| crystal | space group | case | functional | cell volume per atom [Å³ per atom] |
|---|---|---|---|---|
| ScMnPd₆ | P4/mmm | - | GGA-PBEsol | 14.8 |
| IrCo₅Ni₄ | P3m1 | at 2.5 GPa | GGA-PBEsol | 10.9 |